Calculated properties

HSE06 ΔSCF on r2SCAN+rVV10 geometries run on pristine anatase TiO2(101), I atom (in H2ISi; bonded to Si, and to Ti of the surface) of reacted SiH2I2 (split into H2ISi (on O and Ti) and I (on Ti)), coverage 0.86 per nm² (remark: not checked against measurements; other products may be lower) finished: I 3d5/2 core-electron binding energy shift (ΔCEBE) relative to I bound to Si in an isolated SiH2I2 molecule = -0.97 eV